Computed values

one He atom on free-standing pristine monolayer 1T-HfS2 was studied in r²SCAN+rVV10 (remark: r2SCAN+rVV10 missed its lab check on the few such cases measured; bonds of the sheet break open), where its energy relative to the free gas (at the transition state for passing through) equals 3.49 eV and its barrier to pass through the sheet from its physisorption well equals 3.50 eV. a free-standing h-BN monolayer with one B vacancy and one He atom on its surface was studied in r²SCAN+rVV10 (remark: r2SCAN+rVV10 missed its lab check on the few such cases measured), where its energy relative to the free gas (at the transition state for passing through) equals 1.82 eV, its adsorption energy (in its physisorption well, negative if bound) equals -0.014 eV and its barrier to pass through the sheet from its physisorption well equals 1.83 eV. one CO molecule on unsupported monolayer h-BN containing a four-vacancy cluster (one N site and its three first neighbors) with substitutional O at its 6 edge sites was studied in r²SCAN+rVV10 (remark: r2SCAN+rVV10 missed its lab check on the few such cases measured), where its energy relative to the free gas (at the transition state for passing through) equals 0.57 eV, its adsorption energy (in its physisorption well, negative if bound) equals -0.170 eV and its barrier to pass through the sheet from its physisorption well equals 0.74 eV. Within HSE06-D3(BJ) on r²SCAN+rVV10 geometries, a single Ar atom on free-standing nanoporous graphene (one hexagon of six C atoms removed, 6 pore-edge atoms substituted by O) (remark: r2SCAN+rVV10 missed its lab check on the few such cases measured; partly strain, at r2SCAN+rVV10's lattice constant) is found to have an energy relative to the free gas (at the transition state for passing through) of 0.37 eV and a barrier to pass through the sheet from its physisorption well of 0.48 eV. one Ar atom on free-standing monolayer h-BN with a divacancy was studied in r²SCAN+rVV10 (remark: r2SCAN+rVV10 missed its lab check on the few such cases measured; bonds of the sheet break open), where its energy relative to the free gas (at the transition state for passing through) equals 2.68 eV and its barrier to pass through the sheet from its physisorption well equals 2.78 eV. a single H₂O molecule on suspended graphene with one H-terminated nanopore (one six-atom ring missing, one H on each of 6 rim atoms) was studied in RPBE-D3(0) on r²SCAN+rVV10 geometries (remark: r2SCAN+rVV10 missed its lab check on the few such cases measured; partly strain, at r2SCAN+rVV10's lattice constant), where its energy relative to the free gas (at the transition state for passing through) equals 0.91 eV and its barrier to pass through the sheet from its physisorption well equals 1.20 eV. one H2O molecule on free-standing monolayer 1H-WSe2 with two Se vacancies, one in each face and as close as they can be was studied in HSE06-D3(BJ) on r²SCAN+rVV10 geometries (remark: r2SCAN+rVV10 missed its lab check on the few such cases measured; one such state, which may not be the lowest), where its energy relative to the free gas (dissociated and chemisorbed) equals -2.25 eV. one HF molecule on free-standing pristine hexagonal bilayer SiO2 was studied in RPBE-D3(0) on r²SCAN+rVV10 geometries (remark: r2SCAN+rVV10 missed its lab check on the few such cases measured; partly strain, at r2SCAN+rVV10's lattice constant), where its energy relative to the free gas (at the transition state for passing through) equals 0.192 eV, its barrier to pass through the sheet from its physisorption well equals 0.365 eV and its barrier from its well within the opening to the highest point of its way through equals 0.39 eV. Within rev-vdW-DF2 on r²SCAN+rVV10 geometries, one Ar atom on free-standing pristine monolayer InSe (remark: r2SCAN+rVV10 missed its lab check on the few such cases measured; partly strain, at r2SCAN+rVV10's lattice constant) is found to have an energy relative to the free gas (at the transition state for passing through) of 4.78 eV, a barrier to pass through the sheet from its physisorption well of 4.86 eV and a barrier from its well within the opening to the highest point of its way through of 2.55 eV. an isolated Ne atom on unsupported monolayer WS₂ (1H phase) with one upper-surface S vacancy was studied in RPBE-D3(0) on r²SCAN+rVV10 geometries (remark: r2SCAN+rVV10 missed its lab check on the few such cases measured; partly strain, at r2SCAN+rVV10's lattice constant), where its energy relative to the free gas (at the transition state for passing through) equals 9.63 eV and its barrier to pass through the sheet from its physisorption well on the upper side equals 9.70 eV.